C16H6CuN8 (space group P-1); r2SCAN+rVV10; bulk over shear modulus: 2.03; longitudinal sound speed: 3.61 km/s; transverse sound speed: 1.97 km/s; mean sound speed: 2.19 km/s; Debye temperature: 284 K; minimum lattice thermal conductivity: 0.80 W/(m K)
monoclinic Na2CdIrCl8 (space group P2/m, monoclinic); r2SCAN+rVV10; Neel temperature: 9.9 K; mean field temperature: 36 K; Curie Weiss temperature: -28 K; magnon bandwidth: 21 meV; fastest magnon speed: 17 km/s
orthorhombic CsHgPuS3 (space group Cmcm, orthorhombic); r2SCAN+rVV10 shifted to the HSE06 gap; refractive index at long wavelengths: 2.29; electronic permittivity: 5.22; refractive index at 589 nm: 2.49; birefringence at long wavelengths: 0.224; birefringence at 589 nm: 0.382; onset of direct absorption at 1 per μm: 2.22 eV
tetragonal MgZr2Sn (space group I4/mmm, tetragonal); r2SCAN; interband ε2 (3 eV): 17; interband ε2 (5 eV): 10